DFT results

We ran DFT-LDA on Bi substituting for Te (site 2 of 3) in Cd5ZnSe3Te3 in P3m1 (1 in 9) (remark: doubtful) and found that its net spin magnetic moment per cell is 0.411 μB and its max. atomic spin moment ms is 0.133 μB.

We ran r2SCAN+rVV10 on a Sn-for-Cr substitution (Sn_Cr) in CrVMoO₇ in P1̄, triclinic (on 1 of 4 sublattice sites) and found that its net spin magnetic moment per cell is 10 μB and its max. atomic spin moment ms is 2.531 μB.

We ran DFT (PBEsol) on a neutral Zr vacancy in HfZrO4 in I41md (48-atom cell) and found that its net spin magnetic moment per cell is 4 μB and its max. atomic spin moment ms is 0.622 μB.

When an Ag-for-Hg substitution (Ag_Hg) (next to 4 S) in ordered Hg₀.₂₅Zn₀.₇₅S₀.₇₅Se₀.₂₅ in P3m1, trigonal (doped with 25% silver) is calculated with r2SCAN+D3(BJ)-ATM (remark: doubtful: the moment doesn't fit the electron count, so bands are partly filled on this k-mesh), the net spin magnetic moment per cell is 0.510 μB and the max. atomic spin moment ms is 0.203 μB.

We ran DFT (PBEsol) on Cr substituting for Mn (7-fold site) in MnSe in Pmm2 (1 in 12) and found that its net spin magnetic moment per cell is 0.977 μB and its max. atomic spin moment ms is 3.684 μB.

When a neutral S-on-As antisite (S_As) in keutschite (AgCu₂AsS₄) (supercell of 40 atoms) is calculated with r2SCAN+D4, the net spin magnetic moment per cell is 1 μB and the max. atomic spin moment ms is 0.110 μB.

When a neutral Sn vacancy (V_Sn) in SnGe₂C in P6̄m2, hexagonal (supercell of 32 atoms) is calculated with DFT (PBEsol) (remark: doubtful: the moment doesn't fit the electron count, so bands are partly filled on this k-mesh), the net spin magnetic moment per cell is 0.818 μB and the max. atomic spin moment ms is 0.138 μB.

We ran AM05 on As substituting for S in CsCu3S2 in P-3m1 (1 in 12) (remark: doubtful) and found that its net spin magnetic moment per cell is 0.417 μB and its max. atomic spin moment ms is 0.059 μB.

We ran r2SCAN+D3(BJ)-ATM on I substituting for S in CuCNS in P63mc (1 in 8) and found that its net spin magnetic moment per cell is 1 μB and its max. atomic spin moment ms is 0.383 μB.

We ran DFT (PBEsol) on a neutral Zn vacancy in TlZnCl3 in C2/m (30-atom cell) and found that its net spin magnetic moment per cell is 2 μB and its max. atomic spin moment ms is 0.244 μB.

When a Pb-for-Bi substitution (Pb_Bi) in BiNiF₆ in R3̄, rhombohedral (on 1 of 4 sublattice sites) is calculated with r2SCAN+rVV10 (remark: doubtful), the net spin magnetic moment per cell is 5 μB.

We ran DFT-LDA on a neutral Si-on-N antisite (Si_N) (next to 2 Si) in ordered Sn₀.₅Ge₀.₅Si₂N₄ in I4̄, tetragonal (supercell of 28 atoms) and found that its net spin magnetic moment per cell is 0.998 μB and its max. atomic spin moment ms is 0.468 μB.

We ran r2SCAN meta-GGA on a neutral F vacancy (V_F) in Rb₂ReFCl₅ in I4mm, tetragonal (supercell of 36 atoms) and found that its net spin magnetic moment per cell is 13 μB.

When an As-for-Se substitution (As_Se) in MgAg₂SnSe₄ in I4̄2m, tetragonal (doped with 5% arsenic) is calculated with DFT (PBEsol), the net spin magnetic moment per cell is 0.980 μB and the max. atomic spin moment ms is 0.224 μB.

When Ce substituting for Mo in scheelite-type SrMoO4 in I41/a (1 in 4) is calculated with DFT (PBEsol), the net spin magnetic moment per cell is 2 μB and the max. atomic spin moment ms is 0.384 μB.

When a Pb-for-In substitution (Pb_In) in AgCd₂InS₄ in I4̄2m, tetragonal (on 1 of 5 sublattice sites) is calculated with r2SCAN meta-GGA (remark: doubtful: the moment doesn't fit the electron count, so bands are partly filled on this k-mesh), the net spin magnetic moment per cell is 0.750 μB and the max. atomic spin moment ms is 0.120 μB.

When a Eu-for-Gd substitution (Eu_Gd) in gadolinium vanadate in I4₁/amd, tetragonal (on 1 of 6 sublattice sites) is calculated with DFT (PBEsol), the net spin magnetic moment per cell is 41 μB and the max. atomic spin moment ms is 6.876 μB.

We ran mBEEF on Ta substituting for Hf in Zn2HfO4 in Pbam (1 in 4) and found that its net spin magnetic moment per cell is 0.938 μB and its max. atomic spin moment ms is 0.684 μB.

We ran r2SCAN+D3(BJ)-ATM on an Y-for-vanadium substitution (Y_V) (site 1 of 3) in Ba₂V₃O₉ in P2₁, monoclinic (on 1 of 6 sublattice sites) and found that its net spin magnetic moment per cell is 0.000 μB and its max. atomic spin moment ms is 0.000 μB.

We ran PBEsol+SOC on neutral interstitial Nb (Nbᵢ) in indium niobate in Pnc2, orthorhombic (supercell of 24 atoms) (remark: doubtful) and found that its net spin magnetic moment per cell is 0.498 μB, its max. atomic spin moment ms is 0.184 μB and its maximum absolute m_orb over all atomic sites is 0.002 μB.

We ran r2SCAN meta-GGA on a K-for-Mo substitution (K_Mo) in scheelite-type calcium molybdate in I4₁/a, tetragonal (on 1 of 8 sublattice sites) and found that its net spin magnetic moment per cell is 3 μB and its max. atomic spin moment ms is 0.383 μB.

We ran TASK on an Ag-for-Mg substitution (Ag_Mg) (site 2 of 2) in magnesium orthovanadate in Cmce, orthorhombic (on 1 of 6 sublattice sites) and found that its net spin magnetic moment per cell is 1 μB and its max. atomic spin moment ms is 0.465 μB.

When neutral interstitial Ni (Niᵢ) in NaNiO₆I in P312, trigonal (supercell of 27 atoms) is calculated with DFT-LDA, the net spin magnetic moment per cell is 4 μB and the max. atomic spin moment ms is 0.800 μB.

When As substituting for Mo in BaMoO4 in C2/c (1 in 4) is calculated with r2SCAN meta-GGA, the net spin magnetic moment per cell is 1 μB and the max. atomic spin moment ms is 0.201 μB.